Al2NP (P-4m2), +1.6% biaxial strain in the (110) plane by GGA-PBEsol → atomic volume 15.1 Å^3/atom
AgTaS3 (R3c) by GGA-PBE → θD^el 210.1 K
YbCa (Pmmn), uniaxial [100] strain of -2.25%, laterally clamped by GGA-PBEsol (remark: doubtful) → DOS near EF (about ±0.2 eV) 1.012 states/eV per atom, E_strain 2.157 meV atom⁻¹
Mn2SeTe (Cm), +1% biaxial strain in the (010) plane by GGA-PBEsol → atomic volume 25.7 Å^3/atom
YAlO3 (R32) by SevenNet-0 (machine-learned potential) (remark: without LO-TO splitting) → highest phonon wavenumber at q = 0 (without LO–TO splitting) 674 cm⁻¹
BaKI3 (P4/mbm) by PET-MAD-S 1.6 (machine-learned potential) → lowest zone-centre optic mode frequency (negative when imaginary) -43.73 cm⁻¹
AgSbSSe (R3m), with the lattice vectors of AgAuSSe by r²SCAN → average nearest-neighbor distance 2.581 Å, average of the 4 shortest interatomic distances from the Sb site 2.777 Å
SiGeO4 (F-43m) by PBEsol+U → calculated minimum direct energy gap 4.391 eV